DFT results

DFT (r2SCAN) predicts that Cu2TiSb (space group P4/mmm) has a bulk elastic modulus of 129 GPa.

DFT (r2SCAN) predicts that La3AuAl3Sn2 intermetallic (space group P-62m) has a bulk elastic modulus of 66 GPa.

DFT (r2SCAN) gives Mn3Ni3AsP2 (space group P-62m) a bulk elastic modulus of 130 GPa.

DFT (r2SCAN) gives the strontium chromium selenide SrCr5Se8 (space group Cm) a bulk elastic modulus of 55 GPa.

DFT (r2SCAN) gives Ti4C2SbSe (space group P-6m2) a bulk elastic modulus of 158 GPa.

DFT (r2SCAN) gives Mn3Pt intermetallic (space group P63/mmc) a bulk elastic modulus of 120 GPa. In the lab, Mn3Pt (Pm-3m) shows a bulk modulus of 111 GPa.

DFT (r2SCAN) predicts that SrCu6Al6 (space group Immm) has a bulk elastic modulus of 105 GPa.

DFT (r2SCAN) predicts that the holmium gold telluride Ho7Au2Te2 (space group C2/m) has a bulk elastic modulus of 66 GPa.

r2SCAN+U gives the lead vanadium oxide PbV6O11 (space group Cc) a bulk elastic modulus of 167 GPa.

DFT (r2SCAN) gives the strontium lanthanum gallium oxide Sr2LaGaO5 (space group Fmmm) a bulk elastic modulus of 107 GPa.

r2SCAN+rVV10 predicts that the calcium antimonide Ca5Sb2 (space group C2/c) has a bulk elastic modulus of 30 GPa.

DFT (r2SCAN) gives Rh2CeB2C (space group I4/mmm) a bulk elastic modulus of 206 GPa.